DFT results

rhombohedral NaICl2 (R-3m) by HSE03 → calculated direct band gap 3.417 eV, mh* (harmonic average over directions) 2.023 m_e
B1 ZnO, -0.75% [001] uniaxial strain by DD-r2SCANH → calculated direct band gap 4.456 eV [measured: unstrained ZnO (P63mc): band gap = 3.2 eV (300 K)]
AgScSe2 (I-42d) by r2SCAN+SOC → calculated direct band gap 2.220 eV
AlBP2 (P3m1) by HSE12 → calculated direct band gap 2.418 eV